Computed values

Compound  Case  Functional  Remark  Result
InGaZnO₄ (amorphous, quench rate = 270 K/ps)  O atom (neighbours Ga at 1.87 Å (which has 4 O), Ga at 1.88 Å (4 O), In at 2.20 Å (6 O)), pristine, quenched model 2  r2SCAN meta-GGA  not checked against measurements; a learned potential made the glass  initial-state O 1s binding-energy shift (relative to its element's mean in the defect-free film) 0.07 eV
alpha-quartz silica  F_O-V_Si pair, charge 0, spin 1/2, about C1 symmetry, nucleus: Si with 4 O at 1.61 to 1.62 Å, 3.29 Å from the atom with the most spin  DD-PBE0 on HSE06 geometries  -  net spin on the atom (in its Voronoi cell) -0.001 electrons